DFT results

PET-OMAD-S (machine-learned potential) gives Rh at the Al position (RhAl) in A15 Nb₃Al (substituted fraction x = 1/8) a substitution energy of -0.37 eV.
LDA gives Ag at the Ir position (AgIr) in Ti₆IrPd (space group Pm3̄, #200) (substituted fraction x = 1/4) (remark: doubtful: it includes the strain energy of another functional's geometry) a substitution energy of 2.06 eV.
PBEsol predicts that Ni substituting for Ge in ZrGeO4 (space group I41/a) (1 in 4) (remark: doubtful) has a substitution energy of 5.05 eV.
r²SCAN gives Cd substituting for V in C15 TaV2 (space group Fd-3m) (1 in 16) a substitution energy of 1.09 eV.
HSE06 predicts that Si at the Al position (SiAl) (next to 6 Al, 2 Mo, 2 Rh and 2 W) in WMoRhAl₅ (space group P4/mmm, #123) (substituted fraction x = 1/20) (remark: doubtful: the cell isn't fully relaxed) has a substitution energy of -1.40 eV.
PET-OMat-S (machine-learned potential) predicts that P at the C position (PC) in γ-MoC (substituted fraction x = 1/18) has a substitution energy of 0.88 eV.
WC predicts that Pb at the Al position (PbAl) in In₂AlBP₄ (space group Amm2, #38) (substituted fraction x = 1/4) (remark: doubtful: it includes the strain energy of another functional's geometry) has a substitution energy of 2.28 eV.
LDA predicts that Re at the Al position (ReAl) in D019 Ti₃Al (substituted fraction x = 1/6) has a substitution energy of 1.43 eV.